First-principles data

Crystal	Case	Method	Remark	Stable charge with the Fermi level at the VBM of 4H-SiC [e]	Stable charge with the Fermi level at the CBM of 4H-SiC [e]
O interstitial near the SiO2/4H-SiC(1-100) interface	0.0 Å into the 4H-SiC from interface 2, bonded to 2 Si at charge +1, bonded to 2 Si at charge -2	HSE06	one site in one model; shallow levels aren't counted; the defect moves or rebonds away from this site	0.00	-2
Si on C's site near the interface of Al2O3 on 4H-SiC(0001)	3.2 Å into the 4H-SiC from interface 2, the C face, (000-1), of 4H-SiC against Al2O3, at a site bonded to 4 Si	TASK	one site in one model; shallow levels aren't counted	1	-2